Calculated properties

Q: What does r²SCAN+rVV10 give for a surface Pd atom (bonded to H and 9 Pd; 0.1 Å above the adsorbate-free surface's top heavy atom; one of 2 alike) beside reacted SiH2I2 (split into SiH (on Pd), H (on Pd) and 2 × I (on Pd)) on bare (111)-oriented palladium surface (0.95 nm⁻² coverage) (remark: other products may be lower)?
A: The d_Pd-H is 1.77 Å, the d_min(Pd–Pd) is 2.72 Å and the maximum bond distance r_max(Pd–Pd) is 2.79 Å.